Computed values

Formula	Space group	Case	Theory	Result
Cu6SnO8	Fm-3m	at 1.5 GPa	DFT (PBEsol)	density of states within about 0.4 eV of the Fermi level 0.434 states/eV per atom
TiMoGe (titanium molybdenum germanide)	Pnma, #62	pressure: 7.5 GPa	DFT-LDA	density of states within about 0.4 eV of the Fermi level 0.546 states/eV per atom
PdTeSe	P-3m1	-	vdW-DF-cx	density of states within about 0.4 eV of the Fermi level 0.463 states/eV per atom
HfTi2PdNi3Sb4	Pm	-	rev-vdW-DF2	density of states within about 0.4 eV of the Fermi level 0.486 states/eV per atom
NbW2MoS8 (niobium tungsten molybdenum sulfide)	P3m1, #156	uniaxial strain ε = +1.2% along [1-100]	r2SCAN meta-GGA	density of states within about 0.4 eV of the Fermi level 0.195 states/eV per atom
MgCd2Y3Au2Ag	Amm2	Amm2 order with 33% unlike pairs	DFT (PBEsol)	density of states within about 0.4 eV of the Fermi level 0.673 states/eV per atom; energy relative to the Amm2 order with 67% unlike pairs 5.822 meV/atom
Ti-Mo-Cu compound Ti6MoCu	I4/mmm, #139	-	HSE06 hybrid DFT	density of states within about 0.4 eV of the Fermi level 0.898 states/eV per atom
U-Au compound UAu2	Cmmm, #65	under biaxial strain of +1% in the (001) plane	DFT (PBEsol)	density of states within about 0.4 eV of the Fermi level 1.568 states/eV per atom; energy relative to the unstrained cell 3.574 meV/atom; mean in-plane stress, positive in tension 2.957 GPa
Ca2PtRhSi2	P21/m	-1.5% biaxial strain in the (001) plane	r2SCAN meta-GGA	density of states within about 0.4 eV of the Fermi level 0.512 states/eV per atom; energy relative to the unstrained cell 3.828 meV/atom; mean in-plane stress, positive in tension -1.998 GPa
TaV3Co4Ge4	Cc	-	DFT (PBEsol)	density of states within about 0.4 eV of the Fermi level 0.820 states/eV per atom; energy relative to the Pm order 2.654 meV/atom
Ru3Ir	P3m1	-	DFT (PBEsol)	density of states within about 0.4 eV of the Fermi level 0.806 states/eV per atom
Nb2MoWSe10 (niobium molybdenum tungsten selenide)	P-4m2, #115	-	HSE06 hybrid DFT	density of states within about 0.4 eV of the Fermi level 0.281 states/eV per atom